DFT results

## monoclinic NaInSTe (space group Cc)
HSE06 hybrid DFT results
mean bond length between the Na site and its 4 nearest neighbours: 2.961 angstrom

## monoclinic Na2HgSiS3Se (space group Cm)
r2SCAN meta-GGA results
mean bond length between the Na site and its 4 nearest neighbours: 2.859 angstrom

## monoclinic CsRbNa2BrCl3 (space group Cm)
HSE06 hybrid DFT results
mean bond length between the Na site and its 4 nearest neighbours: 2.833 angstrom